First-principles data

According to r2SCAN+U+rVV10, NiSO3·6H2O (No. 146) has a mean Bader atomic volume of nickel of 9.0 Å3, a mean Bader atomic volume of hydrogen of 1.7 Å3, a mean Bader atomic volume of sulfur of 15.7 Å3 and a mean Bader atomic volume of oxygen of 16.8 Å3.
According to r2SCAN+rVV10, C7H9N2NaO6 (P-1) has an electron effective mass at 4° from the a axis of 20 m_e.
At the DFT (r2SCAN) level, TaNb2Mo5 (I4/mmm) shows an ε2^inter(0.5 eV) of 29, an ε2^inter(0.75 eV) of 33, an ε2^inter(1 eV) of 32, an ε2^inter(1.25 eV) of 35, an ε2^inter(1.5 eV) of 34 and an ε2^inter(2 eV) of 22.
According to DFT (r2SCAN), MnNi2Pd (No. 123) has a real permittivity ε′ at 633 nm of 5.4 and an imaginary part of the dielectric function at 633 nm of 26.
According to DFT (r2SCAN), CrRu3 (No. 194) has a ρλ figure of merit along the worst transport axis of 11.4 ×10⁻¹⁶ Ω m² and a transport spin polarization of 21 %.
At the DFT (r2SCAN) level, Sc2W3O12 (No. 13) shows an elastic stiffness C11 of 264 GPa, an elastic stiffness C12 of 78.0 GPa, an elastic stiffness C13 of 87.6 GPa, an elastic stiffness C22 of 196 GPa, an elastic stiffness C23 of 107 GPa and an elastic stiffness C33 of 189 GPa.
According to DFT (r2SCAN), Y12InGa6 (No. 204) has a mean Bader atomic volume of yttrium of 21.8 Å3, a mean Bader atomic volume of indium of 53.2 Å3 and a mean Bader atomic volume of gallium of 31.5 Å3.
At the DFT (r2SCAN) level, Ta3VRu2 (No. 123) shows a Drude plasma energy ħΩ_p of 3.68 eV, a Fermi-surface rms average of vF of 4.23 ×10⁵ m/s, a λ × ρ0 of 16.8 ×10⁻¹⁶ Ω m², a smallest principal plasma frequency of 2.79 eV, a ħω_p (max) of 4.05 eV and an electrical resistivity times electron mean free path (ρ·λ) for transport along the best axis of 13.8 ×10⁻¹⁶ Ω m².